Computed values

At the HSE06 level, NaSrPbNbO<sub>6</sub> in F-43m, #216 (remark: doubtful) shows a hole effective mass (harmonic mean over directions) of 1.409 m_e.
According to TASK, Mg<sub>3</sub>Zn<sub>3</sub>S<sub>4</sub>Se<sub>2</sub> in P3m1, #156 has a hole effective mass (harmonic mean over directions) of 0.535 m_e.
At the r2SCAN+D4 level, C<sub>4</sub>H<sub>21</sub>NO<sub>6</sub> in P2<sub>1</sub>/m, #11 (external pressure of 0.5 GPa) (remark: doubtful) shows a hole effective mass (harmonic mean over directions) of 4.514 m_e.
According to r2SCAN+D3(BJ), C<sub>5</sub>H<sub>6</sub>N<sub>2</sub>O<sub>5</sub> in P-1, #2 has a hole effective mass (harmonic mean over directions) of 2.183 m_e.
At the PBEsol level, K3Mg2F7 in I4/mmm (-2% biaxial strain in the (001) plane) shows a hole effective mass (harmonic mean over directions) of 3.322 m_e, a strain energy of 5.472 meV atom⁻¹ and an average in-plane normal stress (+ tensile, − compressive) of -2.880 GPa.
At the r2SCAN level, magnesium cadmium zinc selenide (Mg<sub>3</sub>Cd<sub>2</sub>ZnSe<sub>6</sub>) in P3m1, #156 shows a hole effective mass (harmonic mean over directions) of 0.481 m_e.
According to BLYP, LaInSeTe in R3m, #160 has a hole effective mass (harmonic mean over directions) of 0.373 m_e, a Voigt–Reuss–Hill shear modulus of 11.81 GPa, an E<sub>Hill</sub> of 29.18 GPa, a stiffness matrix element C11 of 45.63 GPa and a stiffness matrix element C12 of 13.17 GPa.
At the SCAN level, KClF<sub>6</sub> in R-3m, #166 (biaxial ε<sub>∥</sub> = +0.8%, (11-20) plane) (remark: doubtful) shows a hole effective mass (harmonic mean over directions) of 4.798 m_e.
At the rVV10 level, CI2Se4 in Pna21 (remark: doubtful: it relaxed to a cell whose proportions differ from the given one's by over 8%) shows a hole effective mass (harmonic mean over directions) of 1.858 m_e.
At the HLE17 level, C<sub>5</sub>FeO<sub>5</sub> in C2/c, #15 (external pressure of 1.5 GPa) (remark: doubtful) shows a hole effective mass (harmonic mean over directions) of 7.884 m_e.
At the PBEsol level, barium strontium magnesium telluride (Ba<sub>2</sub>SrMgTe<sub>4</sub>) in P2/m, #10 shows a hole effective mass (harmonic mean over directions) of 0.313 m_e, a Voigt–Reuss–Hill shear modulus of 18.57 GPa, an E<sub>Hill</sub> of 47.55 GPa, a Poisson's ratio (Voigt–Reuss–Hill average) of 0.280 and a longitudinal acoustic velocity (polycrystalline average) of 3.441 km s⁻¹.
At the r2SCAN level, YSb2O4Cl in P4/mmm shows a hole effective mass (harmonic mean over directions) of 0.797 m_e, a Voigt–Reuss–Hill shear modulus of 46.09 GPa, an E<sub>Hill</sub> of 117.0 GPa, a stiffness matrix element C11 of 195.5 GPa and a stiffness matrix element C12 of 107.1 GPa.
At the LDA level, bcc Ar (remark: doubtful) shows a hole effective mass (harmonic mean over directions) of 1.850 m_e.
According to rVV10, YGaI2Cl2 in P-1 (+2% biaxial strain in the (001) plane) has a hole effective mass (harmonic mean over directions) of 0.805 m_e, a strain energy of 1.897 meV atom⁻¹ and an average in-plane normal stress (+ tensile, − compressive) of 0.417 GPa.
According to PBEsol, Ba<sub>2</sub>ZrGeO<sub>6</sub> in P4/mmm, #123 has a hole effective mass (harmonic mean over directions) of 1.384 m_e and a median optical transition energy E<sub>med</sub> of 8.585 eV.
At the r2SCAN level, calcium hafnium titanium oxide (Ca<sub>2</sub>HfTiO<sub>6</sub>) in P4/mbm, #127 (remark: doubtful) shows a hole effective mass (harmonic mean over directions) of 0.787 m_e.